## TlBiCl6 [P312], (0001) surface
band alignment in G0W0 (on r2SCAN's bands) results
ionization energy (G0W0): 8.82 eV
EA (G0W0, most stable surface): 5.42 eV

## cristobalite-type boron arsenate [I-4], (100)-oriented surface
band alignment in G0W0 (on r2SCAN's bands) results
ionization energy (G0W0): 12.16 eV
EA (G0W0, most stable surface): 3.87 eV

## vanadyl arsenate [C2], (010)-oriented surface
band alignment in G0W0 (on r2SCAN's bands) results
ionization energy (G0W0): 10.15 eV
EA (G0W0, most stable surface): 6.29 eV

## CdF6Hg2 [I4/mmm], (103)-oriented surface
band alignment in G0W0 (on r2SCAN's bands) results
ionization energy (G0W0): 9.88 eV
EA (G0W0, most stable surface): 5.59 eV

## Au2Br6Zr [C2/m], (001)-oriented surface
band alignment in G0W0 (on r2SCAN's bands) results
ionization energy (G0W0): 7.12 eV
EA (G0W0, most stable surface): 4.43 eV

## GaS4TlZn [I-4], (001)-oriented surface
band alignment in G0W0 (on r2SCAN's bands) results
ionization energy (G0W0): 6.07 eV
EA (G0W0, most stable surface): 3.76 eV

## GeS2 [P42/nmc], (001) surface
band alignment in G0W0 (on r2SCAN's bands) results
ionization energy (G0W0): 7.00 eV
EA (G0W0, most stable surface): 4.23 eV

## NbO6Re [P4], (201)-oriented surface
band alignment in G0W0 (on r2SCAN's bands) results
ionization energy (G0W0): 9.92 eV
EA (G0W0, most stable surface): 7.78 eV

## Be4ISbTe2 [I-42m], (101)-oriented surface
band alignment in G0W0 (on r2SCAN's bands) results
ionization energy (G0W0): 6.06 eV
EA (G0W0, most stable surface): 3.34 eV

## GaLiS4Ti [I-4], (100)-oriented surface
G₀W₀@r2SCAN, with the vacuum from r2SCAN results
ionization energy (G0W0): 8.21 eV
EA (G0W0): 5.35 eV

## BaBiIO2 [P4/nmm], (001)-oriented surface
band alignment in G0W0 (on r2SCAN's bands) results
ionization energy (G0W0): 8.03 eV
EA (G0W0, most stable surface): 5.15 eV

## LiNOTi [Pmmn], (001)-oriented surface
band alignment in G0W0 (on r2SCAN's bands) results
ionization energy (G0W0): 4.96 eV
EA (G0W0, most stable surface): 2.70 eV

## F5SrTl [C2/c], (110)-oriented surface
band alignment in G0W0 (on r2SCAN's bands) results
ionization energy (G0W0): 10.17 eV
EA (G0W0, most stable surface): 4.00 eV

## ClInO3Sr2 [P4/nmm], (001)-oriented surface
band alignment in G0W0 (on r2SCAN's bands) results
ionization energy (G0W0): 7.05 eV
EA (G0W0, most stable surface): 2.68 eV

## TlSbF8 [P-1], (1-10) surface
band alignment in G0W0 (on r2SCAN's bands) results
ionization energy (G0W0): 12.48 eV
EA (G0W0, most stable surface): 5.65 eV

## Na2O6SnTe [P2_1/c], (001)-oriented surface
band alignment in G0W0 (on r2SCAN's bands) results
ionization energy (G0W0): 7.62 eV
EA (G0W0, most stable surface): 3.83 eV